| Formula | Symmetry | Case | Theory | Remark | Result |
|---|---|---|---|---|---|
| NpAsTe | P4/nmm | +1% uniaxial strain along [001] | LDA | - | density of states within about 0.2 eV of the Fermi level 2.950 states/eV per atom; spin polarisation near the Fermi level 92.92 %; largest spin moment on one atom 3.531 μB |
| Gd4PtHg2Ga | Pmmm | -2.25% uniaxial strain along [010], other dimensions held | SevenNet-l3i5 (machine-learned potential) | without LO-TO splitting | highest zone-center phonon 135 cm-1 |
| orthorhombic Hg-Li compound Hg9Li | Pmmm, no. 47 | - | WC | - | density of states within about 0.2 eV of the Fermi level 0.261 states/eV per atom |
| cubic iridium nickel selenide Ir5NiSe8 | F-43m, no. 216 | - | r²SCAN | - | formation energy -0.27 eV/atom |